r2SCAN predicts that B1 NaBr (at p = 3 GPa) has an electron effective mass m* of 0.32 m_e.